Simulation summary

crystal & system & theory & remark & result \\
\hline
wurtzite AlN & point defect Sb$_{\mathrm{N}}$, charge -1, spin 1/2, about Cs symmetry, nucleus: N with 4 Al at 1.86 to 1.92 Å, 1.92 Å from the atom with the most spin, mean of 2 alike & DFT-HSE06 & - & a$_{iso}$(¹⁴N) 36.9 MHz; axial part b of the ¹⁴N hyperfine interaction (A∥ = a$_{iso}$ + 2b) 2.21 MHz; e²Qq/h (¹⁴N) -1.04 MHz; EFG asymmetry parameter η 0.07; Voronoi atomic spin population ρ 0.057 electrons; s-orbital spin population in the atom's PAW sphere 0.012 electrons \\
wurtzite GaN & point defect Ir$_{\mathrm{Ga}}$, charge -1, spin 3/2, about C3v symmetry, nucleus: N with 3 Ga at 1.90 Å and 1 Ir at 2.11 Å, 2.11 Å from the atom with the most spin & r2SCAN on HSE06 geometries & in a test radical the isotropic part was over 25% off the all-electron value & a$_{iso}$(¹⁴N) 6.65 MHz; axial part b of the ¹⁴N hyperfine interaction (A∥ = a$_{iso}$ + 2b) 1.17 MHz \\